DFT-r2SCAN gives In2CaSb (P4/mmm) (on the lattice of CaIn2Bi) (remark: doubtful) a mean Fermi velocity of 7.645 10⁵ m/s.